Simulation summary

At the r²SCAN+rVV10 level, pilsenite (Bi4Te3) in R-3m shows an elongation ratio of the Wulff shape of 1, a flatness of the crystal's equilibrium form of 2.04, a percentage area of the main crystallographic form in the equilibrium habit of 41 %, a weighted surface energy of the Wulff shape of 0.36 J/m², an energy of formation of a 5 nm nanocrystal of -0.091 eV/atom and a Wulff crystal sphericity of 0.84.